DFT results

interstitial C at the coincidence interface of Si-terminated CoSi2(111) with β-Si3N4(0001), lowest-energy interstitial site, 1 solute per 0.49 nm², 4:1 surface-cell coincidence, twist 0°, Si3N4 strain -1.2% and -1.2% | r2SCAN meta-GGA (remark: not checked against measurements; an idealized interface, with no sites tried inside the Si3N4; it's nearly two separate defects in one place; depends on the coverage, as the cell is narrow) | segregation energy from its most stable form, which pushes one Co off its site into an interstice, in bulk CoSi2 (negative if bound): -0.91 eV